Calculated properties

orthorhombic YTiGe (space group Pnma, orthorhombic), double counting: fixed, bands: pbesol, kelvin: 600
functional: PBEsol+DMFT at 600 K with a fixed double counting, paramagnetic
PM-state E_gap (DMFT): 0.0 eV
mass renormalisation factor within DMFT: 1.36
γ per formula unit (DMFT): 16.7 mJ/(mol K²)
maximum persistent local magnetic moment along one axis in the paramagnetic state (DMFT): 0.53 μB
largest DMFT instantaneous on-site magnetic moment (z component): 1.69 μB

Hf3Mn2RuO (space group F-43m), double counting: fixed, bands: r2scan, kelvin: 600
functional: r²SCAN+DMFT at 600 K with a fixed double counting, paramagnetic
PM-state E_gap (DMFT): 0.0 eV
long-time local moment from DMFT: 1.97 μB
instantaneous local moment from dynamical mean-field theory: 2.7 μB

monoclinic LiFe₄N₄ (space group P2₁/m, monoclinic)
functional: r²SCAN+DMFT at 600 K with a fixed double counting, paramagnetic
PM-state E_gap (DMFT): 0.0 eV
largest DMFT instantaneous on-site magnetic moment (z component): 2.02 μB
maximum persistent local magnetic moment along one axis in the paramagnetic state (DMFT): 0.81 μB

orthorhombic Cr₃GeC (space group Cmcm, orthorhombic), double counting: fixed, bands: pbesol, kelvin: 600
functional: PBEsol+DMFT at 600 K with a fixed double counting, paramagnetic
PM-state E_gap (DMFT): 0.0 eV
mass renormalisation factor within DMFT: 2.10
γ per formula unit (DMFT): 32.6 mJ/(mol K²)
maximum persistent local magnetic moment along one axis in the paramagnetic state (DMFT): 1.20 μB
largest DMFT instantaneous on-site magnetic moment (z component): 2.31 μB

tetragonal V₇Co₅H₁₀ (space group P4/mmm, tetragonal), double counting: fixed, bands: r2scan, kelvin: 600
functional: r²SCAN+DMFT at 600 K with a fixed double counting, paramagnetic
PM-state E_gap (DMFT): 0.0 eV
maximum persistent local magnetic moment along one axis in the paramagnetic state (DMFT): 0.93 μB
largest DMFT instantaneous on-site magnetic moment (z component): 1.89 μB

hexagonal NbMnGe (space group P6̄2m, hexagonal), double counting: fixed, bands: pbesol, kelvin: 600
functional: PBEsol+DMFT at 600 K with a fixed double counting, paramagnetic
PM-state E_gap (DMFT): 0.0 eV
maximum persistent local magnetic moment along one axis in the paramagnetic state (DMFT): 2.37 μB
largest DMFT instantaneous on-site magnetic moment (z component): 2.89 μB

triclinic Ca₂Fe₃IrSi₄ (space group P1, triclinic), double counting: fixed, bands: r2scan, kelvin: 600
functional: r²SCAN+DMFT at 600 K with a fixed double counting, paramagnetic
PM-state E_gap (DMFT): 0.0 eV
maximum persistent local magnetic moment along one axis in the paramagnetic state (DMFT): 0.89 μB
largest DMFT instantaneous on-site magnetic moment (z component): 1.89 μB

orthorhombic FeIrGa (space group Pnma, orthorhombic), double counting: fixed, kelvin: 600
functional: r²SCAN+DMFT at 600 K with a fixed double counting, paramagnetic
PM-state E_gap (DMFT): 0.0 eV

orthorhombic Fe₃GaAl₂ (space group Pmmm, orthorhombic)
functional: PBEsol+DMFT at 600 K with a fixed double counting, paramagnetic
PM-state E_gap (DMFT): 0.0 eV
mass renormalisation factor within DMFT: 3.72
γ per formula unit (DMFT): 94.5 mJ/(mol K²)
largest DMFT instantaneous on-site magnetic moment (z component): 2.07 μB
maximum persistent local magnetic moment along one axis in the paramagnetic state (DMFT): 1.40 μB

tetragonal Fe₄Al₃Ge (space group I4/mmm, tetragonal), double counting: fixed, bands: pbesol, kelvin: 600
functional: PBEsol+DMFT at 600 K with a fixed double counting, paramagnetic
PM-state E_gap (DMFT): 0.0 eV
mass renormalisation factor within DMFT: 1.97
γ per formula unit (DMFT): 43.5 mJ/(mol K²)
maximum persistent local magnetic moment along one axis in the paramagnetic state (DMFT): 0.75 μB
largest DMFT instantaneous on-site magnetic moment (z component): 1.84 μB

orthorhombic MoMn (space group Cmme, orthorhombic), double counting: fixed, bands: r2scan, kelvin: 600
functional: r²SCAN+DMFT at 600 K with a fixed double counting, paramagnetic
PM-state E_gap (DMFT): 0.0 eV
maximum persistent local magnetic moment along one axis in the paramagnetic state (DMFT): 2.58 μB
largest DMFT instantaneous on-site magnetic moment (z component): 3.09 μB

monoclinic Ti₃CrCo₄Si₄ (space group Pm, monoclinic), double counting: fixed, bands: pbesol, kelvin: 600
functional: PBEsol+DMFT at 600 K with a fixed double counting, paramagnetic
PM-state E_gap (DMFT): 0.0 eV
mass renormalisation factor within DMFT: 1.97
γ per formula unit (DMFT): 55.4 mJ/(mol K²)
long-time local moment from DMFT: 1.79 μB
instantaneous local moment from dynamical mean-field theory: 2.65 μB

monoclinic La₂Co₄Cu₅Ag (space group C2/m, monoclinic)
functional: PBEsol+DMFT at 600 K with a fixed double counting, paramagnetic
PM-state E_gap (DMFT): 0.0 eV
mass renormalisation factor within DMFT: 1.94
γ per formula unit (DMFT): 78.8 mJ/(mol K²)
largest DMFT instantaneous on-site magnetic moment (z component): 1.61 μB
maximum persistent local magnetic moment along one axis in the paramagnetic state (DMFT): 0.82 μB

cubic Mn₂NbSi (space group Fm3̄m, cubic), double counting: fixed, bands: r2scan, kelvin: 600
functional: r²SCAN+DMFT at 600 K with a fixed double counting, paramagnetic
PM-state E_gap (DMFT): 0.0 eV
maximum persistent local magnetic moment along one axis in the paramagnetic state (DMFT): 0.53 μB
largest DMFT instantaneous on-site magnetic moment (z component): 1.93 μB

cubic MnCu₄Sn (space group F4̄3m, cubic), double counting: fixed, bands: r2scan, kelvin: 600
functional: r²SCAN+DMFT at 600 K with a fixed double counting, paramagnetic
PM-state E_gap (DMFT): 0.0 eV
maximum persistent local magnetic moment along one axis in the paramagnetic state (DMFT): 3.78 μB
largest DMFT instantaneous on-site magnetic moment (z component): 3.88 μB

Fe7Co8Sn (space group Pm-3m), double counting: fixed, bands: pbesol, kelvin: 600
functional: PBEsol+DMFT at 600 K with a fixed double counting, paramagnetic
PM-state E_gap (DMFT): 0.0 eV
maximum persistent local magnetic moment along one axis in the paramagnetic state (DMFT): 2.50 μB
largest DMFT instantaneous on-site magnetic moment (z component): 2.73 μB